| compound | case | functional | remark | result |
|---|---|---|---|---|
| MoO2Cl2 adsorbed on bare Pt(111) | coverage 0.94 per nm², intact | r2SCAN+rVV10 | the program warned about an electronic state; partly dissociated, with a bond stretched by over 18% | shortest bond from adsorbate Mo to surface Pt 2.48 Å; shortest bond from adsorbate Cl to surface Pt 2.33 Å; shortest bond from adsorbate O to surface Pt 2.09 Å; largest change in Mo-Cl bond length on adsorption 0.483 Å; largest change in Mo-O bond length on adsorption 0.094 Å |
| gas-phase dissociative ionization e⁻ + SiMe3(OH) → SiMe2(OH)⁺ + CH3 + 2 e⁻ | - | PBE0-D3(BJ)//ωB97X-D3(BJ) | not checked against measurements | thermochemical threshold energy at 0 K 10.04 eV |
| CH3NC(CH3)NCH2 adsorbed on the Al-terminated θ-CuAl2(001) surface | - | optB88-vdW//rev-vdW-DF2 | the same calculation in rev-vdW-DF2 missed its lab check on binding energies | harmonic free energy of adsorption at 10 Pa (200 °C) -2.05 eV; harmonic free energy of adsorption at 10 Pa (300 °C) -1.75 eV; harmonic free energy of adsorption at 10 Pa (400 °C) -1.45 eV |
| ligand detachment step W(N(CH3)2)2(ad) → W(N(CH3)2)(ad) + N(CH3)2(ad) on the (110) facet of W | - | r2SCAN+rVV10//rev-vdW-DF2 | this method puts whole depositions too far uphill | reaction energy (each species adsorbed separately) 0.93 eV |
| a (111) superlattice of rock-salt MgO and BeO | 2 and 1 cation planes in turn, stress-free, space group Pc, pseudocubic axes a ≤ b ≤ c, single domain at 0 K and fixed strain | r2SCAN+rVV10 with PBEsol's Born charges and ε∞ | not checked against measurements; the rock-salt cell is probably only metastable; the rock-salt cell is far from its ideal form; functionals give different space groups; r2SCAN+rVV10 misses the rise in permittivity seen in real (Be,Mg)O films | lowest principal static permittivity 8.50; middle principal static permittivity 9.18; highest principal static permittivity 9.43 |
| prereaction complex for gas-phase formation of Zr(HCOO)Cl3 and HCl from ZrCl4 and HCOOH by protonolysis | spin singlet | ωB97X-D3(BJ) | - | H-Cl distance (bond that the reaction forms) 2.11 Å; H-Cl Mayer bond order (bond that the reaction forms) 0.14 |
| amorphous InGaZnO4 | Zn atom (bonded to 5 O; 3.15 Å from the defect) at an O vacancy (charge 0; the missing O was bonded to 2 Ga and 1 Zn; nearest metals Ga at 1.6 Å, Zn at 1.6 Å, Ga at 1.7 Å, Zn at 3.1 Å and In at 3.3 Å) | DFT-r2SCAN | such values missed their lab check; a learned potential made the glass | quadrupole coupling C_Q of ⁶⁷Zn 18.7 MHz; field-gradient asymmetry η 0.28 |
| isolated TiO2(100) slab of 3 cation layers cleaved from bulk anatase (I41/amd) | without adsorbed species | r2SCAN+rVV10 | not checked against measurements; it may have no barrier to the lower form; only metastable; the k-mesh can miss a band edge | electron affinity (from the bulk band edge, mean of both faces) 4.52 eV |